compound, case, method, height of N above the clean surface's top atoms [Å], distance from N to the nearest Ni [Å], distance from N to the nearest Al [Å], distance from N to the nearest other N of the layer [Å], Bader charge of N [e]
TS for N penetration into the Al/Ni-terminated NiAl(110) surface, "the weakest-bound atom of a 5.7 N atoms/nm² adlayer (4 per cell), others kept on the surface, between its most stable site within 2.15 Å below the surface and that 2.15–4.3 Å deep", rev-vdW-DF2, -1.93, 1.88, 1.93, 2.93, -2.04